With r2SCAN+D3(BJ), we obtain for Ca1 Mg1 Rb2 Sb2 [P-4m2] a softest optical mode frequency at q = 0 (negative if unstable) of 59.61 cm⁻¹, a direction-averaged optical dielectric constant of 6.041 and a mean long-wavelength refractive index of 2.458.